Task: estimate the hybrid DFT (HSE06) result for the (100) surface of PbTi2O5 (Pmmn) (5.6 Å film).
Answer: surface energy γ 0.76 J/m²